Computed values

crystal & space group & system & functional & remark & result \\
\hline
ScAl7N8 & Cm & interstitial B, an ordered alloy, with the pure elements as reservoirs & HSE06 & a lower state may be missing; not checked against measurements & formation energy with Fermi level at valence band top (charge -2) 13.74 eV; formation energy with Fermi level at valence band top (charge -3) 18.72 eV \\
the gas-phase dissociation WHF3⁺ → WHF2⁺ + F & - & - & ωB97M-V//ωB97X-D3(BJ) & not checked against measurements & dissociation energy at 0 K 5.14 eV \\
Si-precovered Mo(110) (10.7 Si per nm²) with adsorbed MoO2Br2 & - & simulation cell of 1.12 nm² in the surface plane & RPBE//rev-vdW-DF2 & the same calculation in rev-vdW-DF2 missed its lab check on clean surfaces; an adsorbed state may be short-lived; it may split as it lands & change in adsorption energy from the clean surface (positive if weaker) 2.72 eV \\
Tc–Ag pair (neutral atoms, isolated) & - & lowest electronic state found, relative to the separated-atom limit & scalar-relativistic CCSD(T) & not checked against measurements & interaction energy (1 Å apart) 206.3 eV; interaction energy (1.1 Å apart) 130.3 eV; interaction energy (1.2 Å apart) 83.92 eV; interaction energy (1.3 Å apart) 54.84 eV; interaction energy (1.5 Å apart) 23.81 eV; interaction energy (1.8 Å apart) 6.380 eV \\
gaseous ZrCl4(PMe3) & - & name: tetrachloro(trimethylphosphine)zirconium & binary-encounter-Bethe (BEB) theory on Hartree-Fock orbitals with an ωB97M-V threshold & not checked against measurements; Hartree-Fock's electronic state may differ from DFT's & total electron-impact ionization cross section at 70 eV 27.1 Å²; total electron-impact ionization cross section at 100 eV 26.2 Å²; total electron-impact ionization cross section at 200 eV 20.5 Å²; total electron-impact ionization cross section at 500 eV 11.8 Å²; total electron-impact ionization cross section at 1000 eV 7.13 Å² \\
reaction Rh(CH2CHCH2)(CO)2(g) + 5/2 chd(g) → Rh(s) + 5/2 C6H6(g) + CH3CHCH2(g) + 2 CO(g) + 2 H2(g) & - & chd: 1,3-cyclohexadiene & CCSD(T) with measured sublimation enthalpies & - & reaction enthalpy at 298 K -0.61 eV \\
the gas-phase dissociative ionization e⁻ + HfF4(NMe3) → HfF4 + NMe3⁺ + 2 e⁻ & - & - & r2SCAN-D4//ωB97X-D3(BJ) & not checked against measurements & thermochemical threshold energy at 0 K 8.66 eV \\
dissociation of SiF4* into SiF3* and F* on the Si-terminated (112) surface of tetragonal MoSi2 precovered with 14.5 F atoms/nm² & - & simulation cell of 1.24 nm² in the surface plane & r2SCAN+rVV10//rev-vdW-DF2 & not checked against measurements; the surface itself rearranges; the layer rearranges into a lower form than its reference; the layer rearranges into a higher form than its reference, and a lower one may exist; an adsorbed state may be short-lived; the layer has a lower arrangement that the search missed; may include a further rebuilding of the surface & reaction energy (each species adsorbed separately) 0.80 eV \\
an O vacancy holding one H in amorphous In-Zn oxide (In:Zn = 5:1) & - & mean over sites, Fermi level at the conduction band minimum, against ½O2 and ½H2 & HSE06 (relaxed in HSE06) & a learned potential made the glass; not checked against measurements & formation energy (charge +1) 2.47 eV \\
aqueous cleavage of the Al-F bond of AlF2(H2O)3-F by F⁻ & - & 1 M etchant, 3 more waters treated explicitly, bond from the metal to the incoming group forms first & DLPNO-CCSD(T)/CBS//B3LYP-D4 plus ωB97M-V/SMD solvation & this method missed its lab check; ωB97M-V's barriers on metals are below measured ones & Gibbs energy barrier at 25 °C (largest rise from the reactants or any minimum reached first) 51.1 kJ/mol; log10 of the Eyring rate per bond in s⁻¹ (25 °C, 1 mol/L of etchant) 3.8 \\
InGaZnO4 in the amorphous phase & - & O atom (bonded to 1 In, 1 Ga and 2 Zn; 3.68 Å from the defect) at interstitial H (charge +1; as a hydroxyl; nearest metals Zn at 2.5 Å, Zn at 2.5 Å, In at 2.6 Å, In at 2.8 Å and In at 3.1 Å) & r²SCAN & not checked against measurements; a learned potential made the glass; includes a lasting rearrangement of the glass; without the cell's charged background, about 0.2 eV higher per unit of positive charge; with the core hole its sign may differ & initial-state O 1s binding-energy shift (relative to its element's mean in the defect-free film) 0.22 eV; initial-state O 1s binding-energy shift (relative to the same atom without the defect) 0.13 eV \\
Si3N4/Si(111) & - & Si atom (bonded to 1 H at 1.50 Å and 3 Si at 2.35 to 2.37 Å; 0.9 Å into the Si from the interface) in a stack & HSE06 ΔSCF & atoms' shifts narrowly missed their lab check; one small model of the interface; the frozen core made Si's shifts 12% too large in test molecules & core-level Si 2p binding-energy shift (relative to the mean line inside the Si) 0.17 eV \\
methylated amorphous SiO2 with 2.8 × 10¹⁴ Si-CH3/cm² and 1.4 × 10¹⁴ OH/cm² (SiOCH model) & - & reaction Ru(C6H6)(chd) → Ru(C6H6)* + chd (with further changes of bonds; Ru(C6H6)(chd) = (benzene)(1,3-cyclohexadiene)ruthenium), surface cell area 1.45 nm², p = 10 Pa & transition-state theory on HSE06-D3(BJ)//r2SCAN+rVV10 & r2SCAN+rVV10 missed its lab check on sticking probabilities; a lower path may exist; one patch of a glass that a learned potential made; other bonds change too; the adsorbed product is no minimum; the slab may have a lower form; with estimated vibrations & log10 of the net rate per site in s⁻¹, ignoring competing reactions (150 °C) -19.1; log10 of the net rate per site in s⁻¹, ignoring competing reactions (250 °C) -15.9; log10 of the net rate per site in s⁻¹, ignoring competing reactions (350 °C) -13.7; log10 of the net rate per site in s⁻¹, ignoring competing reactions (450 °C) -12.1 \\
Ruddlesden-Popper Sr3Ti2O7 with 2 La and 2 Na substituting for Sr per 2 formula units & - & lowest arrangement found, stress-free, space group Cc, the ideal Ruddlesden-Popper cell's axes a ≤ b & PBEsol & the same calculation in PBEsol on the r2SCAN+rVV10 structure missed its lab check & optical permittivity along a 5.37; optical permittivity along b 5.37; optical permittivity along c 4.76 \\
monoclinic ZrO2 & - & (F_O–v_O) defect complex, charge +1, on the O site with 4 Zr at 2.15 to 2.27 Å and the O site with 3 Zr at 2.05 to 2.16 Å, atom: F with 3 Zr at 2.17 to 2.30 Å and 6 O at 2.50 to 2.80 Å, part of the defect & HSE06 ΔSCF on r2SCAN geometries & such values missed their lab check, which had only other elements & core-level F 1s binding-energy shift (relative to F on O's site at charge +1) -0.10 eV \\
CoSi2(111) (bare, Si-Co-Si termination) & - & C atom (bonded to 3 H and C) of intact adsorbed EtOH, θ = 0.91 nm⁻² & r2SCAN ΔSCF on r2SCAN+rVV10 geometries & not checked against measurements & initial-state part of the C 1s shift (relative to C bonded to 3 H and C in gaseous EtOH, after adding the adsorbate-free surface's work function) 1.94 eV \\
non-crystalline Ta2O5 with 4.7 surface OH groups per square nanometer & - & reaction O-H* + Ru(PhEt)(Et-chd) → O-Ru(PhEt)(Et-chd·H)* (Ru(PhEt)(Et-chd) = (1-ethyl-1,4-cyclohexadiene)(ethylbenzene)ruthenium), lateral cell area: 1.27 nm² & optB88-vdW//r2SCAN+rVV10 & r2SCAN+rVV10 missed its lab check on barriers; a lower path may exist; a structure isn't fully relaxed; one patch of a glass that a learned potential made; the slab has a lower form & activation barrier (from the adsorbed state) 0.54 eV; transition-state energy (relative to the separated reactants) -1.11 eV \\
4H-SiC & - & Ti_i, 4H polytype, charge +3, spin 1/2, about Cs symmetry, nucleus: C with 4 Si at 1.84 to 1.89 Å, 3.92 Å from the atom with the most spin & r2SCAN on HSE06 geometries & a mean over unlike nuclei or directions & net spin on the atom (in its Voronoi cell) 0.011 electrons \\
H3PO4-induced splitting of Si(GeH3)(OH)2-GeH3 (SiGe model cluster) at its Si–Ge bond under aqueous conditions & - & 3 additional explicit water molecules, 1 M etchant, associative mechanism & PBE0-D3(BJ)/SMD//B3LYP-D4 & this method missed its lab check & Gibbs energy of the reactant complex relative to the separated reactants (25 °C) 9.9 kJ/mol; Gibbs energy of the first transition state relative to the separated reactants (Si-O forms, 25 °C) 65.8 kJ/mol; Gibbs energy of the first intermediate relative to the separated reactants (adduct, 25 °C) 57.2 kJ/mol; Gibbs energy of the second transition state relative to the separated reactants (Si-Ge breaks, 25 °C) 74.7 kJ/mol; Gibbs energy of the second intermediate relative to the separated reactants (with the bond broken and a new group on the center, 25 °C) 54.9 kJ/mol; Gibbs energy of the product complex relative to the separated reactants (25 °C) -69.4 kJ/mol \\
clean TiN(100) & - & surface Ti atom (bonded to 5 N, and to Si of the adsorbate; 0.1 Å below the adsorbate-free surface's top heavy atom) beside reacted SiCl4 (split into Cl3Si (on Ti) and Cl (on Ti)), θ = 0.86 nm⁻² & r2SCAN+rVV10 & other products may be lower & shortest bond length Ti-N 2.09 Å; longest bond length Ti-N 2.16 Å; bond length Ti-Si (to the adsorbate) 2.63 Å \\
wurtzite AlN & P63mc & interstitial W, neutral, 1e20 defects/cm³, averaged over directions & r2SCAN + T-matrix and Boltzmann transport & this method missed its lab check & lattice thermal conductivity at 300 K (free paths limited by boundaries to 20 nm) 22.1 W/(m K); lattice thermal conductivity at 300 K (free paths limited by boundaries to 100 nm) 37.1 W/(m K); lattice thermal conductivity at 300 K (free paths limited by boundaries to 1000 nm) 51.6 W/(m K) \\
Cl-covered Au(111) (3.4 Cl atoms per nm² on the terrace) & - & etch step *AuCl + *Cl → AuCl2(g) (the Au is an adatom, and takes Cl from the terrace), lateral cell area of 1.16 nm² & r2SCAN+rVV10 & not checked against measurements; the open-shell product is less sure; the saddle may be that of another motion & overall barrier (largest rise from any state to a later one, desorption included) 2.83 eV \\
CHC* → C2* + H* on the Si-terminated TaSi2(10-12) surface & - & - & harmonic transition-state theory on optB88-vdW//rev-vdW-DF2 & the same calculation in rev-vdW-DF2 missed its lab check on barriers & log10 of the forward rate constant in s⁻¹ (200 °C) -3.6; log10 of the forward rate constant in s⁻¹ (300 °C) -0.6; log10 of the forward rate constant in s⁻¹ (400 °C) 1.5; log10 of the backward rate constant in s⁻¹ (300 °C, per site at unit coverages) 5.2 \\
gaseous Sn(O)Me⁻ & - & singlet, anion of: methyloxotin & ωB97X-D3(BJ) & - & zero-point energy 0.982 eV; lowest harmonic wavenumber 75 cm-1; highest harmonic wavenumber 3116 cm-1 \\
CH3C(CH2)(CH3)N adsorbed on Mo/N-terminated β-Mo2N(001) & - & - & rev-vdW-DF2 & - & shortest bond from adsorbate C to surface Mo 2.22 Å; shortest bond from adsorbate N to surface Mo 2.22 Å; longest C-C bond length within the adsorbate 1.54 Å; C-N bond length within the adsorbate 1.52 Å \\
gaseous AlH(NEtMe) & - & name: (ethylmethylamido)hydridoaluminium & binary-encounter-Bethe (BEB) theory on Hartree-Fock orbitals with an ωB97M-V threshold & not checked against measurements & total electron-impact ionization cross section at 8 eV 0.194 Å²; total electron-impact ionization cross section at 10 eV 0.747 Å²; total electron-impact ionization cross section at 12 eV 1.43 Å²; total electron-impact ionization cross section at 15 eV 2.85 Å²; total electron-impact ionization cross section at 20 eV 5.92 Å²; total electron-impact ionization cross section at 30 eV 10.2 Å² \\
gas-phase dissociative ionization e⁻ + Mg(NH2)(NEt2) → Mg(NH2)⁺ + NEt2 + 2 e⁻ & - & - & ωB97M-V//ωB97X-D3(BJ) & not checked against measurements & thermochemical threshold energy at 0 K 10.08 eV \\
gas-phase dissociation SiMe2Ph⁻ → SiMePh + CH3⁻ & - & - & ωB97M-V//ωB97X-D3(BJ) & not checked against measurements & dissociation energy at 0 K 3.70 eV \\
amorphous In-Ga oxide (In:Ga = 3:1) & - & O atom (bonded to 4 In at 2.11 to 2.60 Å), defect-free, quenched sample 2 & r²SCAN & such values missed their lab check; a learned potential made the glass & quadrupole coupling C_Q of ¹⁷O 2.58 MHz; field-gradient asymmetry η 0.44 \\
an isolated pair of neutral Re atoms & - & lowest electronic state found, relative to the separate atoms & scalar-relativistic CCSD(T) & not checked against measurements & interaction energy (0.5 Å apart) 5214.6 eV \\
bare (0001) face of ruthenium & - & tricarbonyl(trimethylenemethane)ruthenium adsorbed on a full inhibitor layer of 3-hexyne (bound by hexyne → C6H9* + ½ H2; 3.2 per nm²), surface cell area 1.57 nm², p = 10 Pa & transition-state theory on rev-vdW-DF2//r2SCAN+rVV10 & not checked against measurements; with estimated vibrations & log10 of the equilibrium fractional coverage by the intact molecule, ignoring reactions (250 °C) -11.2 \\
a 2-atom In cluster on bare ZrN(100) & - & lowest form found, unreacted with the surface & RPBE & the same calculation in r2SCAN+rVV10 missed its lab check & binding energy per atom against isolated adatoms (positive if bound) 0.29 eV; energy to detach one atom as an isolated adatom 0.57 eV; binding energy per atom against free atoms (positive if bound) 1.89 eV \\